When a (01$\bar{1}$2) slab of rhombohedral AcAgO$_2$ in R$\bar{3}$m is calculated with DFT-r2SCAN, the surface energy is 0.55 J/m2.